Simulation summary

*CH₃OH → *CH₂OH + *H on CO*-precovered Mo(110), 7.1 CO* nm⁻², 1.12 nm² cell by r2SCAN+rVV10//rev-vdW-DF2 (remark: the same calculation in rev-vdW-DF2 missed its lab check on clean surfaces' barriers; any barrier to entering the layer is left out) => energy of the transition state relative to the gas-phase reactant -0.56 eV
reaction Rh(C2H4)2(acac)* → Rh(C2H4)(acac)* + C2H4* on Rh(111) precovered with 5.7 NH per nm², 1.57 nm² cell, acac: acetylacetonate by RPBE//rev-vdW-DF2 (remark: the barrier may be far too high, as the path may not begin at the reactant's lowest pose; any barrier to entering the layer is left out; DFT didn't follow the whole path) => energy of the transition state relative to the gas-phase reactant 3.18 eV
N₂H₄* dissociation to NH₂NH* and H* on Ru(0001) with 1.9 preadsorbed methylcyclopentadienyl groups per nm², 1.59 nm² cell by rev-vdW-DF2 (remark: this method missed its lab check on clean surfaces' barriers; any barrier to entering the layer is left out) => energy of the transition state relative to the gas-phase reactant -0.48 eV
reaction Zn(C2H5)2* → Zn(C2H5)* + C2H5* on Ir(111) precovered with 1.9 hfac per nm², 1.61 nm² cell, hfac: hexafluoroacetylacetonate by RPBE//rev-vdW-DF2 (remark: further bonds break past the saddle) => energy of the transition state relative to the gas-phase reactant 0.93 eV